Computed values

According to MACE-MPA-0+D3(BJ) (machine-learned potential), hexagonal ordered In0.25Al0.75Te (P63mc, no. 186) has a lowest optical phonon at the zone centre (negative if imaginary) of 11.63 cm⁻¹. According to r²SCAN, rhombohedral FeCo (R-3m, no. 166) (on the lattice of FePt) has a density of states within about 0.2 eV of the Fermi level of 0.782 states/eV per atom, a mean Fermi velocity of 3.584 10⁵ m/s, a spin polarisation near the Fermi level of -64.51 % and a largest spin moment on one atom of 3.150 μB. In the lab, unstrained FeCo (Pm-3m) shows an ordered moment of 2.9 μB (for Fe, ordered alloy, neutron diffraction and magnetometer). According to HSE06, Cs2BiSbO4 (C2) has a calculated band gap of 3.31 eV. At the optB88-vdW level, monoclinic Y2ZnMnO6 (C2/m, no. 12) (no spin) shows a calculated band gap of 0.00 eV. According to HISS, TaW3Cu2 (Cmmm) (-1.5% uniaxial strain along [010]) has a volume of 14.9 Å³/atom. At the r²SCAN level, orthorhombic Ba3Mg6Pt3Ag2Au (Fmm2, no. 42) (+1.5% biaxial strain in the (010) plane) shows a volume of 24.7 Å³/atom. At the LDA level, triclinic NbPtS2TeSe (P1, no. 1) (P1 order with 60% unlike pairs) shows a density of states within about 0.4 eV of the Fermi level of 0.494 states/eV per atom. At the HSE06 level, monoclinic KRb2Ag3O6 (C2/m, no. 12) (C2/m order with 67% unlike pairs) shows a calculated band gap of 2.38 eV.